Simulation summary

Task: estimate the r²SCAN result for Bi2 Lu1 O8 Re1 (space group #8).
Answer: magnetic moment 0.00 μB/atom